First-principles data

Task: estimate the GGA-PBEsol result for SrTa$_2$O$_6$ (P4/mmm, #123) (+2% (001) biaxial strain) (remark: doubtful).
Answer: m$_h$* (harmonic average over directions) 1.484 m₀

Q: What does GGA-PBEsol give for K$_2$PdMg$_2$Cl$_8$ (C2/m, #12) (remark: doubtful)?
A: The m$_h$* (harmonic average over directions) is 3.709 m₀.

Task: estimate the MGGAC result for SnSi4O9 (C2).
Answer: m$_h$* (harmonic average over directions) 2.635 m₀

Task: estimate the GGA-PBEsol result for Ag$_2$HgSiSTe$_3$ (Cm, #8).
Answer: m$_h$* (harmonic average over directions) 0.144 m₀, G$_{VRH}$ 11.67 GPa, modulus of elasticity (Hill average) 31.38 GPa, Poisson's ratio (Voigt–Reuss–Hill average) 0.345 and longitudinal wave speed c$_L$ in a polycrystal 2.786 km/s

Task: estimate the BLYP result for SrLaF$_5$ (C2/c, #15) (remark: doubtful).
Answer: m$_h$* (harmonic average over directions) 2.916 m₀

Task: estimate the GGA-PBEsol result for KAuC$_2$N$_2$ (R$\bar{3}$m, #166).
Answer: m$_h$* (harmonic average over directions) 2.958 m₀, G$_{VRH}$ 2.99 GPa, modulus of elasticity (Hill average) 8.34 GPa, elastic constant C$_{11}$ 11.01 GPa and elastic constant C$_{12}$ 6.00 GPa

Q: What does HSE give for K3Tl2AuO2Te (P-4m2) (remark: doubtful)?
A: The m$_h$* (harmonic average over directions) is 0.767 m₀.

Q: What does GGA-PBEsol give for SrTiO$_3$ (I4/m, #87) (+1% (001) biaxial strain)?
A: The m$_h$* (harmonic average over directions) is 2.274 m₀, the E$_{strain}$ is 0.770 meV/atom and the mean in-plane stress (negative in compression) is 0.988 GPa.